orthorhombic Cd15PdTe15 [Pmn21], (100) facet; r²SCAN; γ_surf: 0.2 J/m^2
rhombohedral Cs5Na6Sc36In27Te74 [R3]; r2SCAN+rVV10; formation energy per atom: -1.1 eV per atom
Cs2SrI4 [Pbam], (110) surface; r²SCAN; ionization energy: 5.1 eV
monoclinic AuTaNb2O8 [C2/c]; the study of doping limits (r2SCAN, against HSE06's band edges); p-type dopability limit above the valence band edge: 0.32 eV; CBM energy minus n-type Fermi-level pinning energy: 1.98 eV